DFT results

cubic TiPdAuIn in No. 216, with the lattice vectors of TiPdCuIn; AM05; density of states within about 0.2 eV of the Fermi level 0.544 states/eV per atom; mean Fermi velocity 4.266 10⁵ m/s
tetragonal AuInSn2 in No. 123; WC (remark: doubtful); density of states within about 0.2 eV of the Fermi level 0.447 states/eV per atom; mean Fermi velocity 8.110 10⁵ m/s
Ta4SbC2As in P-6m2; hybrid DFT (HSE06); density of states within about 0.2 eV of the Fermi level 0.358 states/eV per atom
TiMoTaSe6 in P3m1; r2SCAN+rVV10; density of states within about 0.2 eV of the Fermi level 0.446 states/eV per atom
hexagonal Ti4ZnC2P in No. 187; optB86b-vdW; density of states within about 0.2 eV of the Fermi level 0.669 states/eV per atom
Zn2Sc2Zr in I4/mmm, on the lattice of Mg2Sc2Zr; DFT (r2SCAN); density of states within about 0.2 eV of the Fermi level 0.885 states/eV per atom; Drude plasma energy (mean over directions) 3.445 eV; Drude plasma energy (in the basal plane) 3.812 eV; Drude plasma energy (along c) 2.557 eV; resistivity times mean free path, ρλ (mean over directions) 15.43 10⁻¹⁶ Ω m²; resistivity times mean free path, ρλ (in the basal plane) 12.61 10⁻¹⁶ Ω m²
cubic FeCo2Zn in No. 225; vdW-DF-cx; density of states within about 0.2 eV of the Fermi level 0.720 states/eV per atom; mean Fermi velocity 2.486 10⁵ m/s; spin polarisation near the Fermi level -47.46 %; largest spin moment on one atom 2.575 μB
trigonal W2CrSi2C5 in No. 156; DFT (PBEsol); density of states within about 0.2 eV of the Fermi level 0.425 states/eV per atom; spin polarisation near the Fermi level 15.58 %; largest spin moment on one atom 1.041 μB
tetragonal WMoPt2 in No. 123; DFT (LDA); density of states within about 0.2 eV of the Fermi level 0.842 states/eV per atom; mean Fermi velocity 4.234 10⁵ m/s
orthorhombic La2Pt2Al in No. 71; hybrid DFT (HSE06); density of states within about 0.2 eV of the Fermi level 0.526 states/eV per atom; shear modulus (Hill average) 33.42 GPa; Young's modulus (Hill average) 90.13 GPa; Poisson's ratio (Hill average) 0.348; longitudinal speed of sound in a polycrystal 3.783 km/s; transverse speed of sound in a polycrystal 1.825 km/s
orthorhombic Mo2IrRh in No. 65; hybrid DFT (HSE06); density of states within about 0.2 eV of the Fermi level 0.389 states/eV per atom; mean Fermi velocity 7.964 10⁵ m/s
rhombohedral In3C2 in No. 166; hybrid DFT (HSE06); density of states within about 0.2 eV of the Fermi level 0.399 states/eV per atom
orthorhombic TaNbCN in No. 51; DFT (PBEsol); density of states within about 0.2 eV of the Fermi level 0.438 states/eV per atom; shear modulus (Hill average) 167.6 GPa; Young's modulus (Hill average) 431.4 GPa; Poisson's ratio (Hill average) 0.287; longitudinal speed of sound in a polycrystal 6.936 km/s; transverse speed of sound in a polycrystal 3.789 km/s
hexagonal HfZrPtN in No. 187; DFT (r2SCAN); density of states within about 0.2 eV of the Fermi level 0.705 states/eV per atom
AgRu7 in P4/mmm, on the lattice of AgCu7; HSE12; density of states within about 0.2 eV of the Fermi level 0.613 states/eV per atom
Ta4TiN5 in P-6m2; HISS; density of states within about 0.2 eV of the Fermi level 0.202 states/eV per atom
rhombohedral Sc4S in No. 166, P = 0.5 GPa; HISS; density of states within about 0.2 eV of the Fermi level 1.028 states/eV per atom
YHfInAl in P4mm; DFT (PBEsol); density of states within about 0.2 eV of the Fermi level 0.905 states/eV per atom; shear modulus (Hill average) 46.07 GPa; Young's modulus (Hill average) 117.1 GPa; elastic constant C11 125.8 GPa; elastic constant C12 52.36 GPa; elastic constant C13 71.72 GPa
tetragonal LuScZnIn in No. 139; HISS+SOC; density of states within about 0.2 eV of the Fermi level 0.480 states/eV per atom
monoclinic VWCN in No. 6; DFT (r2SCAN); density of states within about 0.2 eV of the Fermi level 0.108 states/eV per atom
tetragonal LaFe2Si2 in No. 139; TM; density of states within about 0.2 eV of the Fermi level 0.672 states/eV per atom
cubic Li2CdIn in No. 216, with the lattice vectors of Li2IrIn; hybrid DFT (HSE06); density of states within about 0.2 eV of the Fermi level 0.187 states/eV per atom; mean Fermi velocity 13.84 10⁵ m/s
NbSiSb in P4/nmm; SCAN; density of states within about 0.2 eV of the Fermi level 0.162 states/eV per atom
orthorhombic Ca2MgPd2 in No. 71, +2.4% (001) biaxial strain, out-of-plane dimension fixed; DFT (PBEsol); density of states within about 0.2 eV of the Fermi level 0.426 states/eV per atom; energy relative to the unstrained cell 11.77 meV/atom; mean in-plane stress, positive in tension 3.339 GPa